Computed values

[r2SCAN meta-GGA] AlPt₆Zr [P4/mmm]: density of states within about 0.4 eV of the Fermi energy = 0.430 states/eV per atom
[HSE06 hybrid DFT] Mo₃Ta₄ [P6/mmm]: density of states within about 0.4 eV of the Fermi energy = 0.627 states/eV per atom
[DFT-LDA] La₄GeBiTe₂ [P2/m], Mo dopant on a Bi site (Mo_Bi), 1 out of 4: density of states within about 0.4 eV of the Fermi energy = 0.250 states/eV per atom
[r2SCAN-L] V15Mn [Cmmm], W substituting for V (site 1 of 7), 1 in 30: density of states within about 0.4 eV of the Fermi energy = 1.471 states/eV per atom
[HISS] Zn₂Ca₂Sr [C2/m], Na dopant on a Sr site (Na_Sr), 1 out of 5: density of states within about 0.4 eV of the Fermi energy = 0.657 states/eV per atom
[DFT (PBEsol)] ZnCePO [R-3m], S dopant on an O site (S_O), 1 out of 8: density of states within about 0.4 eV of the Fermi energy = 1.607 states/eV per atom, spin polarization near the Fermi level = 70.81 %, total spin magnetic moment of the cell = 7.978 μB, largest single-site spin moment (m_max) = 0.797 μB
[HISS] ZnNi₄Y₂As₃ [P-4m2], neutral Ni interstitial (Niᵢ), 30-atom host supercell: density of states within about 0.4 eV of the Fermi energy = 0.317 states/eV per atom
[r2SCAN meta-GGA] Ag₃SF₂ [C2/m], P dopant on a S site (P_S), 1 out of 5: density of states within about 0.4 eV of the Fermi energy = 0.226 states/eV per atom